Relaxed structures from a DFT study of these cases:
- pentakis(dimethylamido)tantalum adsorbed on a full inhibitor layer of aniline (bound by aniline → C6H6N* + ½ H2; 2.7 per nm²) on bare W(110)
- the reaction [C6H5N]H* + Ta(NMe2)5 → [C6H5N]Ta(NMe2)4* + HNMe2 (Ta(NMe2)5 = pentakis(dimethylamido)tantalum) at a full inhibitor layer of aniline (bound by aniline → C6H6N* + ½ H2; 2.7 per nm²) on bare W(110)
- the reaction Ta(NMe2)5 → Ta(NMe2)4* + NMe2* (Ta(NMe2)5 = pentakis(dimethylamido)tantalum) at a full inhibitor layer of aniline (bound by aniline → C6H6N* + ½ H2; 2.7 per nm²) on bare W(110)
- pentakis(dimethylamido)tantalum adsorbed on a full inhibitor layer of aniline (bound by aniline → C6H6N* + ½ H2; 2.7 per nm²), less one molecule per cell, on bare W(110)
- the reaction Ta(NMe2)5 → Ta(NMe2)4* + NMe2* (Ta(NMe2)5 = pentakis(dimethylamido)tantalum) at a full inhibitor layer of aniline (bound by aniline → C6H6N* + ½ H2; 2.7 per nm²), less one molecule per cell, on bare W(110)
- the reaction [C6H6N]* + Ta(NMe2)5 → NMe2* + [C6H6N]Ta(NMe2)4* (Ta(NMe2)5 = pentakis(dimethylamido)tantalum) at a full inhibitor layer of aniline (bound by aniline → C6H6N* + ½ H2; 2.7 per nm²), less one molecule per cell, on bare W(110)

They can include metastable forms and reference structures, such as a clean host or a free molecule. Learned potentials proposed many of the starting structures, and made any amorphous part.

A slab (C28H48N8TaW84), relaxed in r2SCAN+rVV10 with the first 42 atoms held:
169
Lattice="12.9382 0 0 -5.9863 11.47 0 0 0 30" pbc="T T F"
W 3.862 0.273 6
W 11.586 0.819 6
W 6.373 1.365 6
W 1.159 1.912 6
W 8.883 2.458 6
W 3.669 3.004 6
W -1.545 3.55 6
W 6.179 4.096 6
W 0.965 4.643 6
W 8.69 5.189 6
W 3.476 5.735 6
W -1.738 6.281 6
W 5.986 6.827 6
W 0.772 7.374 6
W 8.497 7.92 6
W 3.283 8.466 6
W -1.931 9.012 6
W 5.793 9.558 6
W 0.579 10.104 6
W -4.635 10.651 6
W 3.09 11.197 6
W 0 0 8.235
W 7.724 0.546 8.235
W 2.51 1.092 8.235
W 10.235 1.639 8.235
W 5.021 2.185 8.235
W -0.193 2.731 8.235
W 7.531 3.277 8.235
W 2.317 3.823 8.235
W 10.042 4.37 8.235
W 4.828 4.916 8.235
W -0.386 5.462 8.235
W 7.338 6.008 8.235
W 2.124 6.554 8.235
W -3.09 7.101 8.235
W 4.635 7.647 8.235
W -0.579 8.193 8.235
W 7.145 8.739 8.235
W 1.931 9.285 8.235
W -3.283 9.832 8.235
W 4.441 10.378 8.235
W -0.772 10.924 8.235
W 3.871 0.277 10.444
W 0.756 7.401 10.442
W 3.289 8.445 10.448
W 0.59 10.104 10.432
W 3.116 11.164 10.42
W 11.592 0.839 10.465
W 6.355 1.363 10.463
W 1.151 1.922 10.533
W 8.883 2.454 10.476
W 3.638 3.013 10.484
W -1.555 3.557 10.452
W 6.205 4.081 10.473
W 0.962 4.648 10.498
W 8.69 5.174 10.467
W 3.461 5.743 10.489
W -1.748 6.294 10.467
W 6 6.813 10.467
W 8.494 7.914 10.486
W -1.924 9.033 10.478
W 5.81 9.55 10.516
W -4.629 10.662 10.502
W 7.85 0.522 12.59
W 10.257 1.689 12.596
W 10.015 4.362 12.626
W 4.85 4.858 12.635
W -0.441 5.53 12.578
W -3.094 7.137 12.621
W -0.614 8.236 12.65
W -3.278 9.829 12.633
W 4.414 10.408 12.584
W 2.636 1.067 12.712
W 5.034 2.153 12.656
W -0.195 2.789 12.698
W 7.515 3.261 12.711
W 7.364 5.995 12.719
W 2.055 6.559 12.67
W 4.636 7.613 12.724
W 7.103 8.736 12.695
W 1.934 9.237 12.668
W -0.683 10.931 12.705
W 12.8 0.024 12.832
W 2.269 3.914 12.87
N 6.284 2.12 14.37
N 2.661 5.579 14.435
N 0.998 3.099 14.469
C 6.627 0.719 14.552
C 4.045 5.977 14.593
C -5.065 10.359 14.626
C -3.717 11.032 14.598
C 1.022 1.693 14.689
C 0.112 9.772 14.714
C 2.482 10.521 14.676
C 8.045 0.454 14.753
C 2.307 1.026 14.828
C 4.969 4.881 14.821
C 5.864 7.634 14.819
C 1.542 9.437 14.837
C -0.369 11.156 14.837
C 6.388 5.2 14.868
C 6.856 6.548 14.909
C 4.44 7.348 14.885
C -0.207 1.033 15.027
H 7.916 9.324 14.976
H 3.509 10.338 15.02
H 10.052 4.379 15.113
H -0.563 9.012 15.12
H -2.934 10.492 15.137
C 6.704 11.097 15.081
H 6.048 2.606 15.237
H 0.604 3.643 15.233
H 8.65 1.173 15.297
H 11.879 1.627 15.336
H 7.047 4.45 15.29
H 2.124 5.572 15.3
H 6.137 8.56 15.311
H 4.586 4.017 15.357
H 3.768 8.015 15.412
H 3.01 1.44 15.547
H 7.775 6.742 15.454
H 1.806 8.586 15.457
H 5.864 10.583 15.53
H -1.211 11.394 15.48
H -3.223 8.192 15.748
H -2.684 6.511 15.777
H 10.324 2.867 15.979
H 8.722 3.63 16.03
C 9.792 3.829 16.052
H -0.945 5.206 16.342
C -2.687 7.437 16.349
H -1.647 7.789 16.429
N 10.169 4.566 17.219
H 6.078 3.256 17.295
C -1.33 4.731 17.262
H -0.834 3.752 17.36
H 7.112 7.896 17.356
H 8.019 2.008 17.556
N -3.29 7.27 17.655
H -3.986 9.28 17.66
H 5.586 7.173 17.877
H 5.892 4.866 18.007
H -1.027 5.35 18.109
C 6.304 3.874 18.18
C 6.543 7.589 18.232
C -3.414 8.576 18.284
N 7.731 3.932 18.419
H -2.419 9.023 18.43
C 8.256 2.576 18.469
Ta 8.951 5.567 18.528
H 9.339 2.578 18.598
H 6.302 8.487 18.823
H 5.774 3.407 19.024
N 7.295 6.638 19.015
H 7.807 2.024 19.308
H -3.905 8.5 19.255
H -1.823 7.113 19.954
H 5.577 5.94 20.054
N 9.926 5.403 20.241
C 6.591 6.324 20.244
C -1.992 6.33 20.692
H 7.126 5.569 20.823
H 8.925 3.664 20.871
H -1.039 5.81 20.863
H 6.485 7.222 20.87
C 9.706 4.344 21.209
H 10.624 3.763 21.371
H -2.282 6.806 21.64
H 9.403 4.759 22.18

A slab (C28H48N8TaW84), relaxed in r2SCAN+rVV10 with the first 42 atoms held:
169
Lattice="12.9382 0 0 -5.9863 11.47 0 0 0 30" pbc="T T F"
W 3.862 0.273 6
W 11.586 0.819 6
W 6.373 1.365 6
W 1.159 1.912 6
W 8.883 2.458 6
W 3.669 3.004 6
W -1.545 3.55 6
W 6.179 4.096 6
W 0.965 4.643 6
W 8.69 5.189 6
W 3.476 5.735 6
W -1.738 6.281 6
W 5.986 6.827 6
W 0.772 7.374 6
W 8.497 7.92 6
W 3.283 8.466 6
W -1.931 9.012 6
W 5.793 9.558 6
W 0.579 10.104 6
W -4.635 10.651 6
W 3.09 11.197 6
W 0 0 8.235
W 7.724 0.546 8.235
W 2.51 1.092 8.235
W 10.235 1.639 8.235
W 5.021 2.185 8.235
W -0.193 2.731 8.235
W 7.531 3.277 8.235
W 2.317 3.823 8.235
W 10.042 4.37 8.235
W 4.828 4.916 8.235
W -0.386 5.462 8.235
W 7.338 6.008 8.235
W 2.124 6.554 8.235
W -3.09 7.101 8.235
W 4.635 7.647 8.235
W -0.579 8.193 8.235
W 7.145 8.739 8.235
W 1.931 9.285 8.235
W -3.283 9.832 8.235
W 4.441 10.378 8.235
W -0.772 10.924 8.235
W 3.871 0.277 10.444
W -1.554 3.558 10.45
W 0.757 7.402 10.442
W 3.289 8.445 10.45
W 0.59 10.104 10.433
W 3.115 11.164 10.422
W 11.591 0.839 10.464
W 6.355 1.362 10.465
W 1.151 1.922 10.533
W 8.882 2.451 10.477
W 3.638 3.013 10.484
W 6.205 4.08 10.474
W 0.962 4.648 10.498
W 8.69 5.174 10.464
W 3.462 5.742 10.49
W -1.747 6.296 10.465
W 6 6.812 10.468
W 8.494 7.915 10.484
W -1.924 9.033 10.478
W 5.809 9.55 10.516
W -4.629 10.662 10.501
W 7.851 0.52 12.6
W 10.256 1.692 12.597
W 10.014 4.366 12.606
W 4.853 4.857 12.637
W -0.44 5.53 12.576
W -3.092 7.135 12.622
W -3.28 9.827 12.63
W 4.414 10.409 12.584
W 2.634 1.068 12.71
W 5.031 2.154 12.659
W -0.197 2.792 12.698
W 7.517 3.26 12.714
W 7.369 5.994 12.718
W 2.056 6.558 12.672
W 4.638 7.613 12.725
W -0.616 8.236 12.651
W 7.104 8.736 12.695
W 1.934 9.237 12.669
W -0.683 10.93 12.706
W 12.798 0.025 12.831
W 2.273 3.912 12.87
N 6.269 2.108 14.374
N 2.672 5.573 14.435
N 1 3.099 14.467
C 6.608 0.705 14.553
C 4.056 5.972 14.595
C -5.08 10.362 14.617
C -3.73 11.03 14.59
C 1.013 1.692 14.686
C 0.091 9.757 14.715
C 2.463 10.509 14.692
C 8.026 0.441 14.763
C 2.298 1.021 14.826
C 4.986 4.881 14.827
C 5.865 7.639 14.82
C 1.522 9.424 14.842
C -0.387 11.142 14.839
C 6.405 5.206 14.869
C 6.864 6.559 14.906
C 4.443 7.345 14.886
C -0.22 1.038 15.026
H 7.903 9.326 14.961
H 3.487 10.325 15.04
H -0.585 8.996 15.124
H -2.948 10.485 15.125
C 6.69 11.1 15.076
H 6.061 2.6 15.243
H 0.618 3.645 15.236
H 8.622 1.156 15.322
H 11.867 1.631 15.34
H 7.078 4.461 15.283
H 2.135 5.563 15.301
H 6.134 8.564 15.314
H 4.608 4.013 15.36
H 7.782 6.76 15.448
H 3.767 8.008 15.414
H 3 1.432 15.548
H 1.786 8.569 15.457
H 5.85 10.588 15.525
H -1.231 11.382 15.479
H 9.987 4.883 15.588
H -3.06 7.981 15.6
H 9.721 3.135 15.677
H -1.594 3.786 15.885
H -1.236 6.514 15.855
C 10.284 3.975 16.123
C -3.125 8.083 16.701
C -1.326 6.594 16.952
H -4.149 8.336 16.966
H -2.475 8.931 16.971
H 7.932 3.072 17.051
H 6.201 3.391 17.292
H -0.669 7.421 17.265
H -0.958 5.671 17.399
N -2.696 6.867 17.364
N 10.062 4.096 17.539
H 6.234 6.606 17.631
H 6.614 8.334 17.595
H 9.816 2.005 17.825
C 7.167 3.248 17.805
H 11.466 2.606 18.039
C 10.406 2.855 18.205
C 6.571 7.443 18.243
H 7.064 2.338 18.415
Ta 9.136 5.609 18.541
N 7.486 4.401 18.624
N 7.853 7.165 18.846
H 5.426 4.789 18.98
H 5.805 7.652 19.006
H -4.553 9.218 18.993
H 10.237 2.926 19.281
C 6.368 4.634 19.527
H -1.105 6.365 19.629
C 8.304 8.312 19.614
H -3.657 8.125 20.06
H 6.218 3.759 20.176
H 6.545 5.505 20.155
N 10.038 5.497 20.291
H 7.594 8.541 20.423
C -1.543 5.944 20.533
H -0.909 5.112 20.87
H 8.414 4.606 21.282
H -1.517 6.717 21.315
C 9.42 4.966 21.49
H 10.004 4.127 21.894
H 9.359 5.734 22.274

A slab (C28H48N8TaW84), relaxed in r2SCAN+rVV10 with the first 42 atoms held:
169
Lattice="12.9382 0 0 -5.9863 11.47 0 0 0 30" pbc="T T F"
W 3.862 0.273 6
W 11.586 0.819 6
W 6.373 1.365 6
W 1.159 1.912 6
W 8.883 2.458 6
W 3.669 3.004 6
W -1.545 3.55 6
W 6.179 4.096 6
W 0.965 4.643 6
W 8.69 5.189 6
W 3.476 5.735 6
W -1.738 6.281 6
W 5.986 6.827 6
W 0.772 7.374 6
W 8.497 7.92 6
W 3.283 8.466 6
W -1.931 9.012 6
W 5.793 9.558 6
W 0.579 10.104 6
W -4.635 10.651 6
W 3.09 11.197 6
W 0 0 8.235
W 7.724 0.546 8.235
W 2.51 1.092 8.235
W 10.235 1.639 8.235
W 5.021 2.185 8.235
W -0.193 2.731 8.235
W 7.531 3.277 8.235
W 2.317 3.823 8.235
W 10.042 4.37 8.235
W 4.828 4.916 8.235
W -0.386 5.462 8.235
W 7.338 6.008 8.235
W 2.124 6.554 8.235
W -3.09 7.101 8.235
W 4.635 7.647 8.235
W -0.579 8.193 8.235
W 7.145 8.739 8.235
W 1.931 9.285 8.235
W -3.283 9.832 8.235
W 4.441 10.378 8.235
W -0.772 10.924 8.235
W 3.873 0.275 10.444
W 0.749 7.4 10.439
W 3.282 8.449 10.445
W 0.59 10.105 10.436
W 3.116 11.172 10.423
W 11.596 0.838 10.455
W 6.359 1.362 10.465
W 1.158 1.919 10.522
W 8.897 2.479 10.493
W 3.643 3.015 10.482
W -1.552 3.554 10.455
W 6.205 4.08 10.472
W 0.967 4.647 10.489
W 8.682 5.178 10.454
W 3.462 5.745 10.486
W -1.771 6.271 10.481
W 5.995 6.817 10.463
W 8.492 7.913 10.488
W -1.925 9.029 10.477
W 5.806 9.548 10.51
W -4.627 10.657 10.498
W 7.853 0.525 12.604
W 10.271 1.686 12.583
W 4.848 4.868 12.638
W -0.428 5.529 12.558
W -3.097 7.152 12.614
W -0.625 8.244 12.65
W -3.284 9.819 12.641
W 4.415 10.403 12.574
W 2.629 1.066 12.706
W 5.033 2.16 12.652
W -0.152 2.76 12.661
W 7.529 3.276 12.708
W 7.336 5.996 12.697
W 2.055 6.568 12.655
W 4.624 7.627 12.722
W 7.096 8.725 12.698
W 1.926 9.244 12.671
W -0.691 10.933 12.706
W 12.797 0.01 12.804
W 2.278 3.917 12.86
W 10.025 4.353 12.853
N 6.273 2.132 14.374
N 2.639 5.593 14.427
N 1.029 3.108 14.457
C 6.609 0.729 14.554
C 4.018 5.998 14.59
C -5.096 10.369 14.636
C -3.742 11.026 14.603
C 1.034 1.706 14.675
C 0.069 9.783 14.723
C 2.446 10.515 14.698
C 8.024 0.453 14.77
C 2.301 1.019 14.83
C 4.94 4.906 14.828
H -0.598 5.187 14.78
C 5.831 7.67 14.812
C 1.498 9.436 14.848
C -0.395 11.174 14.838
N 10.355 4.43 14.873
C 6.354 5.232 14.868
C 6.823 6.579 14.896
C 4.405 7.371 14.882
C -0.228 1.072 14.956
H 7.871 9.339 14.999
H 3.47 10.322 15.04
C 6.666 11.129 15.04
H -0.615 9.025 15.127
H -2.96 10.475 15.134
H 6.022 2.617 15.237
H 0.641 3.65 15.224
H 8.63 1.159 15.328
H 11.862 1.685 15.252
H 7.009 4.481 15.282
H 2.097 5.581 15.29
H 6.105 8.594 15.311
H 4.562 4.036 15.358
H 7.757 6.773 15.41
H 3.715 8.037 15.386
H -1.254 11.437 15.45
H 3.027 1.436 15.526
H 8.617 3.445 15.491
C -1.443 5.057 15.484
H 1.754 8.579 15.464
H 5.806 10.633 15.469
H -1.672 6.07 15.848
C 9.418 4.054 15.908
H -2.957 8.419 16.066
H -1.063 4.466 16.339
H 8.974 4.931 16.413
H 9.923 3.458 16.688
H 8.714 7.583 16.978
C -3.262 8.089 17.072
H 4.653 9.379 17.056
H 0.997 0.351 17.151
H -1.71 10.264 17.227
H 5.808 7.187 17.339
H -2.523 7.355 17.418
C 0.988 0.983 18.044
H 0.095 1.62 17.983
H 1.877 1.626 18.004
N -3.356 9.193 18.012
C 5.044 9.701 18.029
H 5.219 10.777 17.989
C -2.08 9.876 18.182
C 6.093 7.544 18.335
N 6.273 8.993 18.346
H 7.022 7.036 18.616
H -1.32 9.186 18.577
H 4.265 9.497 18.776
H -2.179 10.712 18.879
Ta -4.96 9.7 19.02
H 5.317 7.243 19.052
N 0.981 0.172 19.256
C 1.078 0.968 20.463
H 1.992 1.577 20.462
H 0.226 1.655 20.548
H -2.88 7.929 20.496
N 8.221 8.889 20.8
H 1.094 0.327 21.345
C -3.652 8.017 21.259
H 6.353 9.651 21.398
H 8.908 7.01 21.488
C 7.162 9.025 21.786
H 6.734 8.049 22.05
H -3.192 8.41 22.175
H 7.533 9.491 22.709

A slab (C28H48N8TaW84), relaxed in r2SCAN+rVV10 with the first 42 atoms held:
169
Lattice="12.9382 0 0 -5.9863 11.47 0 0 0 30" pbc="T T F"
W 3.862 0.273 6
W 11.586 0.819 6
W 6.373 1.365 6
W 1.159 1.912 6
W 8.883 2.458 6
W 3.669 3.004 6
W -1.545 3.55 6
W 6.179 4.096 6
W 0.965 4.643 6
W 8.69 5.189 6
W 3.476 5.735 6
W -1.738 6.281 6
W 5.986 6.827 6
W 0.772 7.374 6
W 8.497 7.92 6
W 3.283 8.466 6
W -1.931 9.012 6
W 5.793 9.558 6
W 0.579 10.104 6
W -4.635 10.651 6
W 3.09 11.197 6
W 0 0 8.235
W 7.724 0.546 8.235
W 2.51 1.092 8.235
W 10.235 1.639 8.235
W 5.021 2.185 8.235
W -0.193 2.731 8.235
W 7.531 3.277 8.235
W 2.317 3.823 8.235
W 10.042 4.37 8.235
W 4.828 4.916 8.235
W -0.386 5.462 8.235
W 7.338 6.008 8.235
W 2.124 6.554 8.235
W -3.09 7.101 8.235
W 4.635 7.647 8.235
W -0.579 8.193 8.235
W 7.145 8.739 8.235
W 1.931 9.285 8.235
W -3.283 9.832 8.235
W 4.441 10.378 8.235
W -0.772 10.924 8.235
W 3.873 0.275 10.439
W 0.75 7.399 10.441
W 3.284 8.448 10.447
W 0.592 10.104 10.434
W 3.117 11.172 10.424
W 11.596 0.838 10.459
W 6.36 1.362 10.462
W 1.157 1.917 10.521
W 8.897 2.481 10.493
W 3.643 3.017 10.48
W -1.552 3.553 10.453
W 6.204 4.082 10.471
W 0.966 4.648 10.489
W 8.681 5.18 10.454
W 3.461 5.747 10.487
W -1.771 6.27 10.481
W 5.995 6.818 10.466
W 8.49 7.912 10.487
W -1.924 9.027 10.474
W 5.807 9.55 10.515
W -4.629 10.657 10.498
W 7.851 0.527 12.6
W 10.274 1.68 12.583
W 5.032 2.161 12.648
W 4.849 4.869 12.638
W -0.432 5.525 12.563
W -3.096 7.142 12.614
W -0.624 8.236 12.647
W -3.278 9.814 12.631
W 4.419 10.402 12.579
W 2.635 1.062 12.696
W -0.151 2.765 12.659
W 7.523 3.275 12.701
W 7.336 5.996 12.705
W 2.052 6.566 12.66
W 4.624 7.626 12.729
W 7.097 8.724 12.703
W 1.929 9.241 12.676
W -0.692 10.934 12.697
W 12.801 0.014 12.823
W 2.278 3.911 12.856
W 10.022 4.348 12.859
N 6.261 2.115 14.373
N 2.642 5.584 14.426
C 6.598 0.709 14.54
N 1.032 3.089 14.452
C 4.02 5.991 14.592
C -5.084 10.357 14.618
C -3.726 11.011 14.582
C 1.041 1.686 14.675
C 0.074 9.761 14.681
C 2.446 10.502 14.713
C 8.015 0.437 14.766
C 2.318 1.006 14.813
C 4.947 4.903 14.827
C 5.825 7.665 14.841
C 1.502 9.42 14.848
C -0.408 11.15 14.818
N 10.3 4.305 14.884
H -0.696 5.16 14.88
C 6.36 5.234 14.881
C 6.822 6.582 14.922
C 4.404 7.363 14.893
C -0.205 1.048 15.003
H 7.884 9.316 14.952
H -0.621 9 15.061
H 3.467 10.313 15.065
H -2.941 10.458 15.112
C 6.687 11.108 15.065
H 6.011 2.597 15.24
H 0.648 3.633 15.22
H 8.618 1.148 15.322
H 11.884 1.659 15.296
H 7.014 4.483 15.295
H 2.103 5.559 15.29
H 6.09 8.59 15.339
H 8.537 3.308 15.41
H 4.57 4.031 15.356
H 3.716 8.024 15.406
H 3.039 1.417 15.519
H 7.747 6.78 15.455
H 1.752 8.556 15.457
H 5.837 10.606 15.51
H -1.242 11.387 15.477
C -1.513 4.887 15.568
C 9.351 3.858 15.88
H -2.781 8.095 15.886
H -1.798 5.817 16.08
H -1.102 4.201 16.334
H 8.928 4.7 16.457
H 9.837 3.186 16.608
H -0.357 7.799 16.77
C -3.06 8.216 16.945
H -3.942 8.858 16.99
H 6.826 0.798 17.142
H -4.046 11.233 17.051
H -3.334 7.225 17.335
H 0.69 10.526 17.311
N -1.973 8.794 17.718
C -0.787 7.948 17.768
H 1.323 1.186 17.889
C 0.698 11.463 17.871
C 1.465 0.1 17.975
H -5.512 11.1 18.032
H -1.025 6.963 18.192
H -0.011 8.405 18.393
H 5.416 2.282 18.457
H 1.564 11.469 18.549
N 5.45 0.177 18.616
Ta -1.976 10.337 18.923
N -3.71 11.228 19.137
C 5.38 1.496 19.224
H 4.453 1.617 19.791
H 6.224 1.657 19.908
C 1.689 0.248 20.371
H 1.603 1.343 20.361
H -5.309 11.313 20.505
H -3.457 8.547 20.641
N -1.641 9.61 20.726
H 0.227 10.483 21.102
H -3.69 11.426 21.228
C -2.579 8.649 21.285
H -2.122 7.657 21.395
C -0.457 9.761 21.549
H 0.075 8.806 21.667
H -2.928 8.97 22.278
H -0.722 10.112 22.556

A slab (C28H48N8TaW84, net moment 0.7 μB), relaxed in r2SCAN+rVV10 with the first 42 atoms held:
169
Lattice="12.9382 0 0 -5.9863 11.47 0 0 0 30" pbc="T T F"
W 3.862 0.273 6
W 11.586 0.819 6
W 6.373 1.365 6
W 1.159 1.912 6
W 8.883 2.458 6
W 3.669 3.004 6
W -1.545 3.55 6
W 6.179 4.096 6
W 0.965 4.643 6
W 8.69 5.189 6
W 3.476 5.735 6
W -1.738 6.281 6
W 5.986 6.827 6
W 0.772 7.374 6
W 8.497 7.92 6
W 3.283 8.466 6
W -1.931 9.012 6
W 5.793 9.558 6
W 0.579 10.104 6
W -4.635 10.651 6
W 3.09 11.197 6
W 0 0 8.235
W 7.724 0.546 8.235
W 2.51 1.092 8.235
W 10.235 1.639 8.235
W 5.021 2.185 8.235
W -0.193 2.731 8.235
W 7.531 3.277 8.235
W 2.317 3.823 8.235
W 10.042 4.37 8.235
W 4.828 4.916 8.235
W -0.386 5.462 8.235
W 7.338 6.008 8.235
W 2.124 6.554 8.235
W -3.09 7.101 8.235
W 4.635 7.647 8.235
W -0.579 8.193 8.235
W 7.145 8.739 8.235
W 1.931 9.285 8.235
W -3.283 9.832 8.235
W 4.441 10.378 8.235
W -0.772 10.924 8.235
W 3.873 0.275 10.444
W 0.75 7.4 10.441
W 3.283 8.449 10.447
W 0.591 10.105 10.436
W 3.116 11.172 10.424
W 11.596 0.838 10.455
W 6.359 1.362 10.464
W 1.158 1.918 10.522
W 8.897 2.48 10.493
W 3.643 3.015 10.481
W -1.552 3.554 10.455
W 6.205 4.08 10.471
W 0.966 4.648 10.49
W 8.681 5.178 10.453
W 3.461 5.746 10.486
W -1.771 6.271 10.481
W 5.995 6.817 10.463
W 8.492 7.913 10.488
W -1.925 9.029 10.476
W 5.807 9.548 10.511
W -4.626 10.656 10.497
W 7.854 0.527 12.603
W 10.274 1.683 12.583
W 4.849 4.867 12.635
W -0.427 5.531 12.56
W -3.098 7.151 12.612
W -0.624 8.242 12.648
W -3.284 9.82 12.641
W 4.417 10.402 12.576
W 2.632 1.065 12.705
W 5.034 2.159 12.653
W -0.15 2.759 12.66
W 7.53 3.276 12.707
W 7.335 5.994 12.697
W 2.056 6.567 12.659
W 4.627 7.626 12.725
W 7.097 8.725 12.698
W 1.928 9.242 12.676
W -0.69 10.932 12.705
W 12.799 0.008 12.804
W 2.278 3.916 12.86
W 10.026 4.352 12.852
N 6.267 2.119 14.375
N 2.643 5.592 14.428
N 1.027 3.106 14.455
C 6.609 0.717 14.554
C 4.024 5.993 14.59
C -5.087 10.368 14.631
C -3.736 11.028 14.603
C 1.034 1.704 14.674
C 0.087 9.766 14.709
C 2.458 10.515 14.705
C 8.026 0.449 14.769
C 2.302 1.019 14.828
C 4.943 4.898 14.824
H -0.594 5.172 14.776
C 5.841 7.658 14.822
C -0.391 11.154 14.834
N 10.356 4.419 14.866
C 6.357 5.22 14.872
C 6.829 6.565 14.903
C 4.416 7.364 14.887
C 1.517 9.431 14.851
C -0.226 1.066 14.956
H 7.883 9.339 14.994
C 6.673 11.123 15.037
H -0.592 8.999 15.104
H 3.483 10.329 15.051
H -2.956 10.483 15.143
H 6.029 2.606 15.241
H 0.641 3.647 15.224
H 8.628 1.162 15.323
H 11.865 1.675 15.26
H 7.01 4.467 15.286
H 2.106 5.573 15.293
H 6.118 8.58 15.323
H 4.562 4.028 15.352
H 7.766 6.753 15.412
H 3.732 8.03 15.401
H 3.026 1.438 15.523
H 8.622 3.425 15.481
C -1.441 5.045 15.479
H 1.774 8.575 15.467
H 5.822 10.624 15.481
H -1.24 11.401 15.466
H -1.67 6.057 15.844
C 9.422 4.033 15.902
H -2.878 8.521 16.1
H -1.061 4.452 16.333
H 8.978 4.905 16.412
H 9.931 3.433 16.675
H 8.617 7.843 16.869
C -3.295 8.165 17.054
H 0.721 0.416 17.221
H 4.744 9.438 17.219
H -2.712 7.284 17.356
H -1.479 10.103 17.436
H 5.946 7.244 17.453
H 1.768 1.699 17.832
C 0.907 1.064 18.08
N -3.267 9.18 18.09
H 0.028 1.713 18.204
C 5.158 9.747 18.188
H 5.318 10.826 18.161
C -1.92 9.666 18.341
C 6.239 7.605 18.447
N 6.402 9.054 18.46
H 7.178 7.108 18.715
H -1.26 8.85 18.67
H 4.396 9.525 18.949
Ta -4.83 9.78 19.141
H -1.924 10.432 19.121
H 5.475 7.285 19.169
N 1.156 0.274 19.276
H 2.437 1.685 20.189
C 1.533 1.099 20.408
H -2.988 7.79 20.599
H 0.735 1.812 20.657
N -4.593 9.085 20.98
H 1.729 0.482 21.285
C -3.675 8.046 21.407
H 8.73 7.133 21.711
H 6.713 10.212 21.677
C 7.418 9.457 22.034
H -3.081 8.378 22.269
H 6.838 8.593 22.386
H -4.991 9.878 22.901
